DFT results

Cr₃Co (space group Cmcm) | PET-OMat-S (machine-learned potential) | Hill shear modulus: 88.31 GPa | isotropic Young's modulus in the Voigt–Reuss–Hill (VRH) scheme: 222.6 GPa | ν_VRH: 0.260 | speed of sound (longitudinal, polycrystalline): 5.913 km/s | transverse elastic wave velocity in the polycrystal: 3.366 km/s | Debye temperature from elastic constants: 494.3 K
Li2SiS3 (space group Cmc21) | DFT-r2SCAN | Hill shear modulus: 18.73 GPa | isotropic Young's modulus in the Voigt–Reuss–Hill (VRH) scheme: 48.51 GPa | ν_VRH: 0.295 | speed of sound (longitudinal, polycrystalline): 5.761 km/s | transverse elastic wave velocity in the polycrystal: 3.106 km/s | Debye temperature from elastic constants: 382.3 K